tetragonal rutile VO2(100) surface, t_film = 9.1 Å by DFT (PBEsol) → vacuum work function 5.70 eV; vs experimental value: VO2 (P21/c): work function 4.81 eV
CaInAs(100) surface (P4/nmm), t_film = 12.5 Å by DFT (r2SCAN) (remark: doubtful) → vacuum work function 3.86 eV
VAu3(101) surface (P4/nmm), t_film = 9.1 Å by DFT (r2SCAN) → vacuum work function 4.77 eV
La2Pd6P, (0001) slab, approximately 11 Å thick, indexed in the ordered unit cell, with Cu on the outermost Pd sites by WC → vacuum work function 3.62 eV
TiMo6(100) surface (Fmmm), t_film = 7.8 Å by DFT (PBEsol) → vacuum work function 4.01 eV
SrMgGe(100) surface (Pnma), t_film = 3.9 Å by hybrid DFT (HSE06) (remark: doubtful) → vacuum work function 3.15 eV
Ti5Sb(010) surface (Cmmm), t_film = 6.5 Å by DFT (LDA) → vacuum work function 3.97 eV
SrAg2SbAs(100) surface (P4/nmm), t_film = 4.6 Å by MS1 → vacuum work function 4.16 eV
NbAu4, (0001) slab, ≈12-Å-thick layer, film plane {111} in the underlying cubic frame, outermost Au exchanged for Hg by WC → vacuum work function 4.37 eV
Sc2AuAl3(10-10) surface (P6_3/mmc), t_film = 4.6 Å by DFT (PBEsol) → vacuum work function 3.68 eV
CaAgCuSi2(100) surface (I-4m2), t_film = 6.2 Å by r2SCAN+rVV10+SOC → vacuum work function 4.11 eV
Sc2PtSn(010) surface (P2_1/m), t_film = 4.4 Å by DFT (PBEsol) → vacuum work function 3.88 eV
SrCu4Ga4 (I4/m), (100) surface, 8.3 Å film by DFT (PBEsol) → vacuum work function 4.21 eV
MgNb2Rh3(101) surface (P4/mmm), t_film = 11.2 Å by optB88-vdW → vacuum work function 4.35 eV
Ni6Zn2C (Fm-3m), (111) surface, 4.2 Å film by hybrid DFT (HSE06) → vacuum work function 5.03 eV
IrCuZnGa, (100) slab, thickness ≈ 10 Å, Li substituted for the outermost Cu by HSEsol → vacuum work function 4.21 eV